Simulation summary

- alpha-cristobalite silicon(IV) oxide, B dopant on a Si site, 1-in-8 replacement: LDA a-axis lattice constant 4.869 angstrom, length of lattice vector c 6.677 angstrom, mean dopant–neighbour distance over the 4 closest atoms 1.446 angstrom, lattice volume change on a per-atom basis -6.411 %
- palladium (Pd), slab cut parallel to the (101̄0) plane, ~14 Å thick: PBE a-axis lattice constant 2.766 angstrom, cell length b 4.641 angstrom, mean NN distance 2.730 angstrom, vertical distance between the top and bottom atoms 12.29 angstrom